Simulation summary

Pb6(Te2O6)(TeO3)2Br4 [C2/m, no. 12]
functional: r2SCAN meta-GGA
hole mass 7° off the bc-plane normal: 2.1 m₀
m*h,b: 3.7 m₀
mh* (7° from c): 4.8 m₀

SrMg30NiO32 [P4/mmm]
functional: r2SCAN+U
mh* (ab plane): 8.2 m₀